First-principles data

Formula	Case	Method	Remark	Result
a-InGaZnO4 cooled at a rate of 3 × 10¹² K/s	O atom (bonded to 3 Ga; 3.06 Å from the defect) at an O vacancy (charge 0; the missing O was bonded to 2 In and 1 Zn; nearest metals Zn at 1.6 Å, In at 1.9 Å, In at 1.9 Å, Ga at 3.3 Å and Zn at 3.6 Å)	r2SCAN meta-GGA	not checked against measurements; a learned potential made the glass; with the core hole its sign may differ	initial-state chemical shift of the O 1s binding energy from its mean in the defect-free film 0.40 eV; O 1s binding energy shift without final-state effects, relative to the same atom in the absence of the defect 0.07 eV
In-Ga-Zn oxide (amorphous, 2:1:1 metal atomic ratio)	O atom (bonded to 2 In and 2 Ga; 3.16 Å from the defect) at an O vacancy (charge +2; the missing O was bonded to 2 In, 1 Ga and 1 Zn; nearest metals In at 2.1 Å, Zn at 2.4 Å, Ga at 2.4 Å, In at 2.7 Å and In at 3.5 Å)	r2SCAN meta-GGA	not checked against measurements; a learned potential made the glass; the structure isn't a minimum in HSE06; without the cell's charged background, about 0.2 eV higher per unit of positive charge; with the core hole its sign may differ	initial-state chemical shift of the O 1s binding energy from its mean in the defect-free film 0.53 eV; O 1s binding energy shift without final-state effects, relative to the same atom in the absence of the defect 0.23 eV
In-Ga-Zn oxide (amorphous, 1:1:2 metal atomic ratio)	O atom (neighbours Zn at 1.96 Å (which has 4 O), Zn at 2.04 Å (4 O), In at 2.15 Å (6 O), In at 2.15 Å (5 O)), defect-free, melt-quenched sample 6	r2SCAN meta-GGA	not checked against measurements; a learned potential made the glass	initial-state chemical shift of the O 1s binding energy from its mean in the defect-free film 0.11 eV
In-Ga-Zn oxide (amorphous, 2:3:1 metal atomic ratio)	O atom (neighbours Ga at 1.87 Å (which has 4 O), In at 2.15 Å (5 O), In at 2.18 Å (6 O); 2.6 Å from the defect) at an O vacancy (charge +2; the missing O was bonded to 1 In and 2 Ga; nearest metals Ga at 2.2 Å, In at 2.3 Å, Ga at 2.4 Å, Ga at 3.4 Å and Zn at 3.5 Å)	r2SCAN meta-GGA	not checked against measurements; a learned potential made the glass; without the cell's charged background, about 0.2 eV higher per unit of positive charge; with the core hole its sign may differ	initial-state chemical shift of the O 1s binding energy from its mean in the defect-free film 0.17 eV; O 1s binding energy shift without final-state effects, relative to the same atom in the absence of the defect 0.84 eV
amorphous In-Zn oxide (In:Zn = 1:1)	O atom (bonded to 3 In and 1 Zn; 2.04 Å from the defect) at interstitial H (charge -1; as a hydroxyl; nearest metals In at 2.6 Å, In at 2.6 Å, Zn at 2.7 Å, In at 2.7 Å and Zn at 2.7 Å)	r2SCAN meta-GGA	not checked against measurements; a learned potential made the glass; the structure isn't a minimum in HSE06; it may ionize in a larger cell; metals trap two of the electrons, and in HSE06 such forms are almost never as stable as charge +1; includes a lasting rearrangement of the glass; without the cell's charged background, about 0.2 eV higher per unit of positive charge; with the core hole its sign may differ	initial-state chemical shift of the O 1s binding energy from its mean in the defect-free film 0.23 eV; O 1s binding energy shift without final-state effects, relative to the same atom in the absence of the defect -0.21 eV
In-Ga-Zn oxide (amorphous, 1:3:2 metal atomic ratio)	O atom (bonded to 2 Ga and 1 Zn; 2.84 Å from the defect) at an O vacancy holding one H (charge -1; as H on metal; the missing O was bonded to 3 Ga; nearest metals Ga at 1.4 Å, In at 2.1 Å, Zn at 2.4 Å, Ga at 3.3 Å and Ga at 3.4 Å)	r2SCAN meta-GGA	not checked against measurements; a learned potential made the glass; metals trap two of the electrons, and in HSE06 such forms are almost never as stable as charge +1; without the cell's charged background, about 0.2 eV higher per unit of positive charge; with the core hole its sign may differ	initial-state chemical shift of the O 1s binding energy from its mean in the defect-free film -0.26 eV; O 1s binding energy shift without final-state effects, relative to the same atom in the absence of the defect -0.40 eV
In-Ga-Zn oxide (amorphous, 4:2:3 metal atomic ratio)	O atom (bonded to 2 In, 1 Ga and 1 Zn; to 2 In, 2 Ga and 1 Zn without the defect; 2.46 Å from the defect) at an O vacancy holding one H (charge +1; as H on metal; the missing O was bonded to 2 In and 1 Ga; nearest metals Ga at 1.7 Å, In at 2.2 Å, In at 2.3 Å, Zn at 2.7 Å and Zn at 3.5 Å)	r2SCAN meta-GGA	not checked against measurements; a learned potential made the glass; without the cell's charged background, about 0.2 eV higher per unit of positive charge; with the core hole its sign may differ	initial-state chemical shift of the O 1s binding energy from its mean in the defect-free film 0.01 eV; O 1s binding energy shift without final-state effects, relative to the same atom in the absence of the defect 0.21 eV
In-Ga-Zn oxide (amorphous, 1:1:4 metal atomic ratio)	O atom (bonded to 1 Ga and 2 Zn; 2.98 Å from the defect) at an O vacancy (charge +2; the missing O was bonded to 1 Ga and 3 Zn; nearest metals Zn at 1.8 Å, Zn at 2.3 Å, Zn at 2.3 Å, Ga at 2.3 Å and Ga at 3.2 Å)	r2SCAN meta-GGA	not checked against measurements; a learned potential made the glass; includes a lasting rearrangement of the glass; without the cell's charged background, about 0.2 eV higher per unit of positive charge; with the core hole its sign may differ	initial-state chemical shift of the O 1s binding energy from its mean in the defect-free film -0.34 eV; O 1s binding energy shift without final-state effects, relative to the same atom in the absence of the defect -0.57 eV